Computed values

amorphous InGaZnO$_4$ with a low mass density of 5.53 g cm⁻³, Zn atom (bonded to 4 O at 1.94 to 2.09 Å), defect-free, quenched sample 3 by r2SCAN meta-GGA (remark: such values missed their lab check; a learned potential made the glass) → C_Q (e²qQ/h) of ⁶⁷Zn 20.5 MHz, electric field gradient asymmetry parameter 0.60